Calculated properties

formula	case	method	remark	result
Bi3Se4(0001)/rhombohedral Ga2O3(0001) interface	-	r2SCAN+rVV10 with HSE06 band edges	this method failed a lab check: a barrier's change between two metals on one substrate	barrier height Φ_Bn 2.03 eV; barrier height Φ_Bp 2.60 eV
In substituting for Al or Ga at the Al0.5Ga0.5As/GaAs(001) interface	0.78·10¹⁴ at./cm²	r²SCAN	-	ΔE_seg (GaAs bulk → interface) -0.05 eV; ΔE_seg (Al0.5Ga0.5As bulk → interface) 0.02 eV; change in the band offsets of Al0.5Ga0.5As relative to GaAs 0.00 eV
BaAgP(0001)/MoSe2(0001)	-	r2SCAN+rVV10 with HSE06 band edges	-	barrier height for holes going from BaAgP to MoSe2 1.02 eV; barrier height for electrons going from MoSe2 to BaAgP 0.36 eV
ZrGe2(010) on top of VRh3(100)	-	r2SCAN+rVV10	-	work of separation 5.42 J/m^2; shortest nearest-neighbour distance across the interface 2.49 Å; contact potential V_c -0.73 eV
ZnTe(100)/InP(100), coincidence cell 2	-	r2SCAN+rVV10	-	barrier height for holes going from ZnTe to InP 0.65 eV
rhombohedral LaAlO3(11-20)/zinc-blende BN(110)	-	r2SCAN+rVV10 with HSE06 band edges	-	barrier height for holes going from LaAlO3 to BN -1.89 eV; barrier height for electrons going from BN to LaAlO3 -2.43 eV
I41/amd Mo2N(100) on P6/mmm YSi2(10-10)	-	r2SCAN+rVV10	-	work of separation 3.39 J/m^2; shortest nearest-neighbour distance across the interface 1.95 Å; contact potential V_c -0.51 eV
Ho in contact with GaSb(001)	-	r²SCAN	-	interface energy per unit area -2.39 J/m^2
La3Sn7 in contact with Ge(001)	-	r2SCAN with HSE06 band edges	this method failed its lab check	barrier height Φ_Bn 0.35 eV; barrier height Φ_Bp 0.31 eV
single-layer MoSe2 channel with an AlO0.33N0.78 dielectric	-	dielectric-dependent PBE0	a learned potential made the glass; this method failed its lab check	calculated band gap of the dielectric 4.363 eV
Mo0.25W0.75Se2 on HfS2	-	r2SCAN+rVV10	-	E_b 15.67 meV Å⁻²; interlayer distance d 3.438 Å; interface dipole potential step -0.072 eV
Al0.125Ga0.875As0.75P0.25/AlP (substrate: GaAs(001))	-	HSE06 + SOC	-	barrier height for electrons going from Al0.125Ga0.875As0.75P0.25 to AlP -0.534 eV; barrier height for holes going from Al0.125Ga0.875As0.75P0.25 to AlP 0.768 eV; calculated energy gap of Al0.125Ga0.875As0.75P0.25 1.652 eV; calculated energy gap of AlP 1.886 eV
trigonal GeO2(10-10) on top of WC(11-20)	-	r2SCAN+rVV10	an idealized interface; this method failed its lab check	clamped-ion interfacial 1/C -2.7 m²/F; clamped-ion EOT penalty -0.9 Å
Ca2In in contact with Cd2SeTe(001)	-	r²SCAN	-	interface energy per unit area -2.55 J/m^2
Nb5Ge3(211) on top of CaF2(111)	-	r2SCAN+rVV10	this method failed a lab check: work of separation	work of separation 0.83 J/m^2
InPSb (75% Sb)/InAlSb (87.5% In) (substrate: In0.875Al0.125Sb(001))	-	HSE06 + SOC	a layer has next to no gap	barrier height for electrons going from InP0.25Sb0.75 to In0.875Al0.125Sb 0.352 eV; barrier height for holes going from InP0.25Sb0.75 to In0.875Al0.125Sb -0.014 eV; calculated energy gap of InP0.25Sb0.75 -0.033 eV; calculated energy gap of In0.875Al0.125Sb 0.305 eV